AgCd (Pm-3m), (110) surface, 14.1 Å film
functional: GGA-PBEsol
remark: doubtful
density of states within about 0.2 eV of the Fermi level: 0.298 states/eV per atom

tetragonal Co1 Mo4 Nb5 (P4/mmm)
functional: GGA-PBEsol
density of states within about 0.2 eV of the Fermi level: 0.778 states/eV per atom
shear modulus (Hill average): 77.76 GPa
Young's modulus (Hill average): 209.5 GPa
elastic constant C11: 390.5 GPa
elastic constant C12: 153.9 GPa
elastic constant C13: 142.0 GPa

hexagonal Al1 In1 Sc1 (P-6m2)
functional: r²SCAN
density of states within about 0.2 eV of the Fermi level: 0.392 states/eV per atom
mean Fermi velocity: 5.357 10⁵ m/s

tetragonal Pd1 V1(0 0 1) slab (P4/nmm), 5.9 Å slab
functional: HISS
remark: doubtful
density of states within about 0.2 eV of the Fermi level: 0.850 states/eV per atom

tetragonal Au1 Pd1 V1(1 1 0) slab (I4mm), 13.6 Å slab
functional: r2SCAN+D3(BJ)
density of states within about 0.2 eV of the Fermi level: 0.737 states/eV per atom
spin polarisation near the Fermi level: 52.79 %
largest spin moment on one atom: 2.441 μB

orthorhombic Ge1 Ni1 Si1 Y1(0 0 1) slab (Cmcm), 8.0 Å slab
functional: GGA-PBEsol
density of states within about 0.2 eV of the Fermi level: 0.509 states/eV per atom

monoclinic Hf2 Se10 Sn3 (C2/m), freestanding sheet, layer number N = 1
functional: SG4
density of states within about 0.2 eV of the Fermi level: 0.237 states/eV per atom

orthorhombic Al2 Ca3 Si2 (Immm)
functional: BLYP
density of states within about 0.2 eV of the Fermi level: 0.275 states/eV per atom

tetragonal Al4 Ir5 Mo1(1 0 1) slab (P4/mmm), 11.4 Å slab
functional: HSE
density of states within about 0.2 eV of the Fermi level: 0.259 states/eV per atom

Hf2Mo2C3 (C2/m), (001) surface, 15.6 Å film
functional: r²SCAN
density of states within about 0.2 eV of the Fermi level: 0.455 states/eV per atom

cubic In1 Pd3 (Pm-3m)
functional: r²SCAN
density of states within about 0.2 eV of the Fermi level: 0.738 states/eV per atom
mean Fermi velocity: 3.740 10⁵ m/s

cubic Br6 Rb2 W1(1 1 1) slab (Fm-3m), 6.0 Å slab
functional: r²SCAN
density of states within about 0.2 eV of the Fermi level: 1.351 states/eV per atom

hexagonal C8 La1 (P6/mmm)
functional: HSEsol
density of states within about 0.2 eV of the Fermi level: 0.151 states/eV per atom

rhombohedral Ga4 N3 P1 (R3m)
functional: BEEF-vdW
density of states within about 0.2 eV of the Fermi level: 0.056 states/eV per atom

FePt2Au (R-3m)
functional: HSE12s
remark: doubtful: the run may have ended in a false, metastable or unconverged electronic or spin state
density of states within about 0.2 eV of the Fermi level: 0.476 states/eV per atom
spin polarisation near the Fermi level: -46.34 %
largest spin moment on one atom: 3.738 μB

cubic Ba3 Pd4 Zn4(0 0 1) slab (I-43m), 7.9 Å slab
functional: HSE
density of states within about 0.2 eV of the Fermi level: 0.383 states/eV per atom

tetragonal Al3 Mn1 Ni2(1 1 0) slab (P4/mmm), 5.9 Å slab
functional: GGA-PBEsol
density of states within about 0.2 eV of the Fermi level: 0.658 states/eV per atom
spin polarisation near the Fermi level: -11.95 %
largest spin moment on one atom: 2.916 μB

tetragonal Hf1 Si1 Ta1 (P4/nmm)
functional: GGA-PBEsol
density of states within about 0.2 eV of the Fermi level: 0.410 states/eV per atom

orthorhombic La2 Rh1 Sn4(0 1 0) slab (Amm2), 9.2 Å slab
functional: optB88-vdW
density of states within about 0.2 eV of the Fermi level: 0.539 states/eV per atom

tetragonal Al1 Mn3 V2(1 1 0) slab (P4/mmm), 8.1 Å slab
functional: r2SCAN+rVV10
remark: doubtful
density of states within about 0.2 eV of the Fermi level: 0.565 states/eV per atom
spin polarisation near the Fermi level: -0.56 %
largest spin moment on one atom: 3.612 μB

tetragonal Ca1 Ni1 Sb2 (P4/nmm)
functional: r²SCAN
remark: doubtful
density of states within about 0.2 eV of the Fermi level: 0.497 states/eV per atom

tetragonal Au4 Sc5 Zr1(1 1 0) slab (P4/mmm), 9.4 Å slab
functional: r2SCAN+SOC
density of states within about 0.2 eV of the Fermi level: 0.873 states/eV per atom

hexagonal Ir1 La6 Sn2(10-10) slab (P-62m), 14.7 Å slab
functional: GGA-PBEsol
density of states within about 0.2 eV of the Fermi level: 1.105 states/eV per atom

hexagonal Ag1 Pd1 Zr1(11-20) slab (P6_3/mmc), 9.4 Å slab
functional: r2SCAN+D3(BJ)+SOC
density of states within about 0.2 eV of the Fermi level: 0.860 states/eV per atom

tetragonal Au1 Hf1 In1 (I4/mmm)
functional: HSE12
density of states within about 0.2 eV of the Fermi level: 0.194 states/eV per atom

hexagonal In1 Mg1 Zn1 (P-6m2)
functional: GGA-PBEsol
density of states within about 0.2 eV of the Fermi level: 0.361 states/eV per atom
mean Fermi velocity: 12.10 10⁵ m/s
shear modulus (Hill average): 6.71 GPa
Young's modulus (Hill average): 19.28 GPa
elastic constant C11: 75.07 GPa
elastic constant C12: 67.23 GPa

monoclinic Au1 Pd2(0 0 1) slab (C2/c), 9.2 Å slab
functional: r²SCAN
density of states within about 0.2 eV of the Fermi level: 1.624 states/eV per atom

Rh2Zn4GeSi (P-6m2)
functional: v2-sregTM
density of states within about 0.2 eV of the Fermi level: 0.190 states/eV per atom

Ge3 Te4, (001) surface slab, around 12 angstroms thick, outermost tellurium swapped out for sulfur
functional: LDA
remark: doubtful
density of states within about 0.2 eV of the Fermi level: 0.412 states/eV per atom

trigonal Al1 C1 N1 Nb1(11-20) slab (P3m1), 4.8 Å slab
functional: HSE
density of states within about 0.2 eV of the Fermi level: 0.148 states/eV per atom

monoclinic Nb1 Rh1(0 1 0) slab (P2_1/m), 13.6 Å slab
functional: r²SCAN
density of states within about 0.2 eV of the Fermi level: 0.894 states/eV per atom

rhombohedral N1 V2 Zn1(11-20) slab (R-3m), 5.7 Å slab
functional: GGA-PBEsol
density of states within about 0.2 eV of the Fermi level: 0.939 states/eV per atom